Calculated properties

compound	space group	case	functional	remark	E<sub>surf</sub> [J m-2]
cubic CdTe	-	(1 1 0) slab, d<sub>slab</sub> = 11.5 Å	r²SCAN	doubtful: it includes the strain energy of another functional's geometry	0.3
GaSb-I	-	(1 1 0) slab, d<sub>slab</sub> = 6.6 Å	LDA	doubtful: it includes the strain energy of another functional's geometry	0.7
alpha-AuTi<sub>3</sub>	Pm-3m, no. 221	(1 1 1) slab, d<sub>slab</sub> = 13.9 Å	PBEsol	-	2.0
YScN2	P4/mmm	(110) surface, 4.7 Å film	SevenNet-0+D3(BJ) (machine-learned potential)	-	1.3
indium aluminum phosphide (InAl<sub>2</sub>P<sub>3</sub>)	Imm2, no. 44	(1 0 0) slab, d<sub>slab</sub> = 8.0 Å	PET-OMAD-S (machine-learned potential)	-	0.9
CaMn<sub>2</sub>Pb<sub>2</sub> intermetallic	I4/mmm, no. 139	(1 0 0) slab, d<sub>slab</sub> = 9.0 Å	PET-OMat-S (machine-learned potential)	not the ground state	0.7
C54-TiSi<sub>2</sub>	-	(0 0 1) slab, d<sub>slab</sub> = 12.7 Å	PBEsol	-	2.1
hcp Hf	-	(10-10) slab, d<sub>slab</sub> = 21.9 Å	PET-OMAD-S (machine-learned potential)	-	1.8
PdPb<sub>2</sub> intermetallic	I4/mcm, no. 140	(1 0 1) slab, d<sub>slab</sub> = 9.1 Å	LDA	doubtful: it includes the strain energy of another functional's geometry	0.7
W<sub>5</sub>Mo<sub>2</sub> intermetallic	Fmmm, no. 69	(1 0 0) slab, d<sub>slab</sub> = 6.3 Å	MACE-MPA-0 (machine-learned potential)	-	3.9
MnGe	P213	(001) surface, 9.5 Å film	LDA	doubtful: it includes the strain energy of another functional's geometry	1.9
YAuPb	F-43m	(110) surface, 7.1 Å film	PET-MAD-S 1.6 (machine-learned potential)	-	1.1